Computed values

With HSE, we obtain for a substitutional Cu impurity at the Li site in ferroelectric NbLiO₃ (space group No. 161) (remark: less sure for a partly filled d or f shell; the host's gap is unsure; this method missed its lab check) a (+/2+) charge transition level above the VBM of 1.55 eV, a (+/2+) charge transition level below the CBM of 3.68 eV, a (0/+) charge transition level above the VBM of 3.20 eV and a donor ionization energy (0/+) of 2.03 eV. Calculations on an in-plane V_S–V_S divacancy in free-standing monolayer 1T-PtS₂ with r2SCAN+rVV10 (remark: such values missed their lab check) yield a (2−/−) charge transition level above the VBM of 2.66 eV, a (2−/−) charge transition level below the CBM of -0.60 eV and a (-1/-2) charge transition level relative to the vacuum level of -4.02 eV. With HSE, we obtain for Ru on Y's site in rhombohedral YOF (space group R-3m) (remark: less sure for a partly filled d or f shell; the host's gap may be too narrow) an acceptor ionization energy (−/0) of 3.49 eV, a (−/0) charge transition level below the CBM of 3.14 eV, a (2−/−) charge transition level above the VBM of 4.53 eV, a (2−/−) charge transition level below the CBM of 2.10 eV, a (3−/2−) charge transition level above the VBM of 5.44 eV and a (3−/2−) charge transition level below the CBM of 1.19 eV. With HSE, we obtain for an As–Mg defect pair (As_{C}–Mg_{C}) in C (space group No. 227) (in its lowest form at each charge) a (0/+) charge transition level above the VBM of 2.42 eV, a pressure coefficient of the (+1/0) transition level relative to the valence band maximum of 9 meV/GPa and a pressure coefficient of the (+1/0) transition level relative to the conduction band, as depth below the CBM of -4 meV/GPa. Calculations on Zr substituting for W in free-standing monolayer 2H-WS₂ with r2SCAN+rVV10 (remark: such values missed their lab check) yield an acceptor ionization energy (−/0) of 0.69 eV, a (−/0) charge transition level below the CBM of 1.29 eV, a (0/-1) charge transition level relative to the vacuum level of -5.27 eV, a (2−/−) charge transition level above the VBM of 1.76 eV, a (2−/−) charge transition level below the CBM of 0.21 eV and a (-1/-2) charge transition level relative to the vacuum level of -4.19 eV. With HSE, we obtain for OH on P's site in free-standing monolayer phosphorene (remark: the carrier is lower when delocalised; such values missed their lab check) an acceptor ionization energy (−/0) of 2.15 eV, a (−/0) charge transition level below the CBM of -0.55 eV and a (0/-1) charge transition level relative to the vacuum level of -3.31 eV. Calculations on Sb_In point defect in suspended monolayer InSe with r2SCAN+rVV10+SOC (remark: such values missed their lab check) yield a (+/2+) charge transition level above the VBM of 0.04 eV, a (+/2+) charge transition level below the CBM of 2.01 eV, a (+2/+1) charge transition level relative to the vacuum level of -6.20 eV, a (0/+) charge transition level above the VBM of 0.64 eV, a donor ionization energy (0/+) of 1.41 eV and a (+1/0) charge transition level relative to the vacuum level of -5.60 eV. Calculations on an adatom of Ge on free-standing puckered monolayer GeS with dielectric-dependent range-separated hybrid r2SCAN (remark: an unsure charge correction; such values missed their lab check) yield an acceptor ionization energy (−/0) of 2.70 eV, a (−/0) charge transition level below the CBM of 0.76 eV, a (0/-1) charge transition level relative to the vacuum level of -3.44 eV, a (2−/−) charge transition level above the VBM of 3.06 eV, a (2−/−) charge transition level below the CBM of 0.40 eV and a (-1/-2) charge transition level relative to the vacuum level of -3.09 eV. Calculations on W_Si point defect in suspended monolayer WSi₂N₄ with rev-vdW-DF2 (remark: such values missed their lab check) yield a (0/+) charge transition level above the VBM of 0.28 eV, a donor ionization energy (0/+) of 1.80 eV, a (+1/0) charge transition level relative to the vacuum level of -5.06 eV, an acceptor ionization energy (−/0) of 1.83 eV, a (−/0) charge transition level below the CBM of 0.25 eV and a (0/-1) charge transition level relative to the vacuum level of -3.51 eV. Calculations on a Mo interstitial defect in tetragonal TiBaO₃ with r2SCAN with HSE06 band edges (remark: the perfect host is probably unstable at 0 K; a lower state may be missing; less sure for a partly filled d or f shell; a charge may not be stable; the host's gap is unsure) yield a (3+/4+) charge transition level above the VBM of 2.17 eV, a (3+/4+) charge transition level below the CBM of 1.13 eV, a (2+/3+) charge transition level above the VBM of 2.38 eV and a (2+/3+) charge transition level below the CBM of 0.92 eV. Calculations on a Cr interstitial defect in diamond cubic Si (net spin 5 μB at charge +1 and 4 μB at charge 0) with r²SCAN (remark: this method missed its lab check) yield a (0/+) charge transition level above the VBM of 0.73 eV and a donor ionization energy (0/+) of 0.04 eV. Experimentally, Si (Fd-3m) has a defect level above the valence band of 0.95 eV (for Cr, donor (0/+), interstitial) and a defect level below the conduction band of 0.23 eV (for Cr, donor, interstitial Cr, n-type, DLTS). Calculations on a vacancy–H defect pair (V_{O}–Hᵢ) in c-In₂O₃ (net spin 1 μB at charge +2 and 0 μB at charge +1, in a metastable form at charge +1) with HISS (remark: one charge is never the lowest (negative U); the pair isn't bound at some charges; this method missed its lab check) yield a (+/2+) charge transition level above the VBM of 3.09 eV and a (+/2+) charge transition level below the CBM of 0.46 eV.